First-principles data

| formula | space group | theory | remark | energy of mixing from Ir4Ni and Co4Ni in the I4/m structure [meV/atom] |
|---|---|---|---|---|
| monoclinic NiIr₃Co | Cm | r²SCAN+rVV10 | doubtful: it includes the strain energy of another functional's geometry | 14.17 |